DFT results

W2GeSi3 (space group Amm2), -1% uniaxial strain along [100] | PBEsol | theoretical band gap E_g 0.00 eV
HfPbBa2O6 (space group P4/mmm) | MACE-MPA-0 (machine-learned potential) | arithmetic mean of the Voigt and Reuss shear moduli 73.10 GPa | VRH Young's modulus 185.1 GPa